Computed values

Sr3Pd3Ga2 [Pnma] | r2SCAN meta-GGA | volumetric strain ΔV/V_0 due to filling with H 2.3 % | avg. E_bind per interstitial H atom 0.50 eV | incorporated H content x (atoms/f.u.) 1 | energy of the H-filled structure relative to competing phases 31 meV per atom | volume increase per H atom 4.47 Å³
PuCo2B2 [I4/mmm] | r2SCAN meta-GGA | volumetric strain ΔV/V_0 due to filling with H 2.4 % | avg. E_bind per interstitial H atom 0.27 eV | incorporated H content x (atoms/f.u.) 1 | energy of the H-filled structure relative to competing phases 49 meV per atom | volume increase per H atom 1.43 Å³
Sr2Au6Ga3 [R-3c] | r2SCAN meta-GGA | volumetric strain ΔV/V_0 due to filling with H 5.0 % | avg. E_bind per interstitial H atom -0.34 eV | incorporated H content x (atoms/f.u.) 3 | energy of the H-filled structure relative to competing phases 73 meV per atom | volume increase per H atom 3.83 Å³